- surface reaction H₂* + O* → OH* + H* on the Mo(111) surface: rev-vdW-DF2 (remark: not checked against measurements) energy change of the surface reaction, each species adsorbed on its own -0.28 eV